Calculated properties

Compound	Symmetry	Case	Theory	Remark	Result
gas-phase ligand exchange CrO2Cl2 + Al(N(CH3)2)3 → CrO2(N(CH3)2)Cl + Al(N(CH3)2)2Cl	-	-	transition-state theory with Eckart tunneling on ωB97M-V//ωB97X-D3(BJ)	not checked against measurements; part of the path wasn't followed, so the barrier may be higher; overstated, as the saddle lies below the reactants	log10 of the reaction probability per collision (100 °C, high-pressure limit) -2.9; log10 of the reaction probability per collision (200 °C, high-pressure limit) -3.6; log10 of the reaction probability per collision (300 °C, high-pressure limit) -4.0; log10 of the reaction probability per collision (400 °C, high-pressure limit) -4.3
wurtzite InN	P63mc	C on In's site, charge +1, C relaxed off the site, no free-carrier scattering, 1e20 defects/cm³	r²SCAN + T-matrix and Boltzmann transport	this method missed its lab check on dopants that give free carriers; the defect's scattering is probably a little low	mean phonon-defect scattering rate (0.5 THz) 0.21 ns⁻¹; mean phonon-defect scattering rate (1 THz) 6.5 ns⁻¹; mean phonon-defect scattering rate (1.5 THz) 110 ns⁻¹; mean phonon-defect scattering rate (2 THz) 61 ns⁻¹; mean phonon-defect scattering rate (3 THz) 96 ns⁻¹; mean phonon-defect scattering rate (4 THz) 110 ns⁻¹
Ti at the coherent interface of Rh(111) with Ru(0001)	-	one solute atom per 0.75 nm², matched at 1:1 surface cells, rotated by 0°, Ru strained by -0.6% and -0.6%	DFT (r2SCAN)	this method missed its lab check; an idealized interface, with no sites tried inside the Ru; the host has moments that may be an artifact; the conductor would break within itself first	Rice-Wang change in the work of separation per solute atom (negative if embrittling) (solute on the Ru fracture surface) 1.73 eV; change in the work of separation per area (solute on the Ru fracture surface) 0.37 J/m²
Co(iPr-amd)2 plus CH₃OH thermal ALD route to Co on Co(0001), precursor dosed first	-	doses: 10 Pa for 2 s then 100 Pa for 10 s, with 5 s purges, iPr-amd: N,N'-diisopropylacetamidinate	a mean-field microkinetic model on RPBE//rev-vdW-DF2 (worse than guessing on published processes)	this model missed its lab check; the precursor already loosens a ligand as it lands; the model has no sink for the precursor's carbon, so any that stays limits growth; the precursor may be bound too weakly, as this method favours another spin; saturation is unsure, as dense layers rebuild the surface; no growth of Co; that may be false, as this functional puts deposition too far uphill	net Co growth per cycle (100 °C) 0.00 atoms/nm²; net Co growth per cycle (200 °C) 0.00 atoms/nm²; net Co growth per cycle (300 °C) 0.00 atoms/nm²; net Co growth per cycle (400 °C) 0.00 atoms/nm²
A-type lanthanum oxide	-	yttrium-vacancy pair (YLa–VO), charge 0, on the O site with 6 La at 2.73 Å, atom: O with 5 La at 2.68 to 2.75 Å and 1 Y at 2.80 Å, 2.8 Å from the defect	DFT (r2SCAN)	leaves out electrons in basins with no nucleus	Bader charge of O (ground state) -1.45 e; change in the Bader charge of O (from the perfect crystal) -0.01 e
w-aluminum nitride	-	hafnium-hafnium pair (HfAl–HfAl), charge -1, spin 1/2, about Cs symmetry, nucleus: Al with 4 N at 1.86 to 1.90 Å, 3.3 Å from the atom with the most spin, mean of 2 alike	r²SCAN on HSE06 geometries	-	quadrupole coupling eQVzz/h of ²⁷Al 2.19 MHz; net spin on the atom (in its Voronoi cell) 0.007 electrons
In-Zn-O in the amorphous phase (In:Zn at. ratio 2:1)	-	O atom (bonded to 2 In and 1 Zn; 2.88 Å from the defect) at interstitial H (charge -1; as a hydroxyl; nearest metals In at 2.4 Å, In at 2.6 Å, Zn at 2.7 Å, Zn at 2.7 Å and In at 2.8 Å)	DFT (r2SCAN)	not checked against measurements; a learned potential made the glass; it may ionize in a larger cell; metals trap two of the electrons, and in HSE06 such forms are almost never as stable as charge +1; without the cell's charged background, about 0.2 eV higher per unit of positive charge; with the core hole its sign may differ	initial-state O 1s binding-energy shift (relative to its element's mean in the defect-free film) 0.07 eV; initial-state O 1s binding-energy shift (relative to the same atom without the defect) 0.23 eV
LiNbO3-type lithium tantalate	-	molybdenum-on-lithium substitution (MoLi)	hybrid DFT (HSE06)	-	emission width at 300 K (hole capture at charge +3) 0.75 eV